Computed values

gamma2′-AuCd, (010) top surface, current in that plane and perpendicular to [100], single crystal with fully diffuse surfaces | r2SCAN + a Boltzmann size-effect model (remark: not checked against measurements; its bulk resistivity comes from a calculation that missed its lab check) | square-wire resistivity at 295 K (5 nm wide) 30.3 μΩ cm | square-wire resistivity at 295 K (10 nm wide) 18.9 μΩ cm | square-wire resistivity at 295 K (20 nm wide) 13.2 μΩ cm